Simulation summary

Within SCAN, dimorphite (tetraarsenic trisulfide) (ε$_{biax}$ = +1% in the (001) plane, all other strains zero) is found to have a computed E$_g$ of 2.36 eV.